DFT results

Crystal & Space group & Case & Method & Result \\
\hline
ordered In$_{0.5}$Al$_{0.5}$N & P3m1 & (11$\bar{2}$0) slab, 9.9 Å film & HSE06@PBE & valence band maximum below the vacuum level 6.06 eV \\
Li3TlTeSe2 & P4/mmm & - & PET-MAD-S 1.6 (machine-learned potential) & isotropic shear modulus μ (Hill approximation) 17.72 GPa; Young's modulus (Voigt–Reuss–Hill average) 45.16 GPa; maximum zone-centre vibrational frequency of the computational cell 318.8 cm-1; polycrystalline Poisson's ratio ν (Hill average) 0.274; longitudinal sound velocity v$_l$ (polycrystalline) 3.541 km/s; polycrystalline transverse sound velocity 1.975 km/s \\
CdAg$_2$ & Immm & (100) slab, 9.1 Å film & PET-OMat-S (machine-learned potential) & surface energy σ 0.77 J m⁻² \\
LuCl3 & C2/m & - & PBE+D3(BJ) & average electronic part of the relative permittivity 2.994 \\